Calculated properties

BiSbTe2 in P3m1 (-1.2% biaxial strain in the (0001) plane) was studied in MACE-MPA-0+D3(BJ) (machine-learned potential), where its mean atomic volume equals 32.4 A^3/atom.
Within DFT-PBE, IrIn6Si2O8 in Fm-3m is found to have a mean atomic volume of 15.3 A^3/atom.
Ti2ZrPb3O9 in P4mm, No. 99 (+1.5% biaxial strain in the (001) plane, other dimensions held) was studied in DFT-PBE, where its average nearest-neighbor distance equals 2.045 Å, its d_min(Zr–first shell) equals 1.922 Å and its distance from Zr to its farthest first-shell neighbor equals 2.095 Å.
MoNbCSi in P3m1, No. 156 was studied in MACE-MPA-0 (machine-learned potential), where its lowest Γ-point phonon frequency excluding acoustic modes (imaginary reported as negative) equals 119.0 cm^-1.
Fe3Tl2Na4O6 in C2/c, No. 15 was studied in DFT-r2SCAN, where its calculated band gap on the k-point mesh, which may exceed the true gap (0 if below 0.1 eV) equals 0.29 eV.
Within PBE+D3(BJ), InSbTe3 in R3m is found to have a lattice parameter along the a axis of 4.276 Å, a unit cell dimension c of 29.16 Å, a calculated density of 6.680 g/cm3, an average nearest-neighbor distance of 2.985 Å, a d_min(In–first shell) of 2.912 Å and a distance from In to its farthest first-shell neighbor of 3.108 Å.
Within DFT-r2SCAN, LiNbO3-type SnZnO3 in R3c, No. 161 is found to have a CBM effective mass of 0.22 m_e.
Li2ZnOSe in P4/mmm (+1.2% uniaxial strain along [100]) was studied in PBE0, where its calculated smallest valence-to-conduction band gap at the same k-point equals 2.077 eV.
Within DFT-PBEsol, CuPt-ordered In2AsSb in R3m is found to have a mean atomic volume of 31.4 A^3/atom.
B4N3P in Cm, No. 8 (-1.5% biaxial strain in the (001) plane) was studied in PET-OMat-S (machine-learned potential), where its mean atomic volume equals 7.2 A^3/atom.
Ru3LaSi2 in P6/mmm, No. 191 (+3% biaxial strain in the (0001) plane) was studied in DFT-r2SCAN, where its calculated band gap equals 0.00 eV. As measured, unstrained Ru3LaSi2 (phase not stated) has a band gap of 0 eV (a metal, no gap).
Within DFT (LDA), ZnPbS2 in P-6m2, No. 187 is found to have a lowest Γ-point phonon frequency excluding acoustic modes (imaginary reported as negative) of -106.6 cm^-1.